compound; case; theory; ⟨d(Si–As)⟩ (defect Si, 4 neighbors, 64-site cell, 1 k-point) [Å]
CuAu-type InGaAs2; nearest-neighbor V_In–Si_Ga pair, (001)-layered In/Ga ordering (the real material is mostly random), 0 charge state, C1 defect symmetry; RPBE at r²SCAN's lattice; 2.427